Calculated properties

| formula | system | theory | remark | surface energy per unit area (mean of both faces, relative to the crystal and free NH3 at 0 K) [J m⁻²] | total energy referenced to the bulk monoclinic (P21/c) crystal and isolated NH3 molecules at T = 0 K [meV per cation] | parent bulk phase energy with the monoclinic (P21/c) bulk set to zero [meV per cation] |
|---|---|---|---|---|---|---|
| a free-standing (100) film of 6 cation layers cut from antipolar orthorhombic (Pbca) Hf0.5Zr0.5O2 | indexed on a 10.0 × 5.2 × 5.1 Å cell, Hf and Zr in alternate planes, with 1 NH3 taken up on each face per 27 Å² cell | r²SCAN+rVV10 | not checked against measurements | 1.23 | 359.8 | 21.6 |